Calculations on Zn3Te2S (space group Cc) with G0W0 with spin-orbit coupling yield a calculated E_g of 2.43 eV.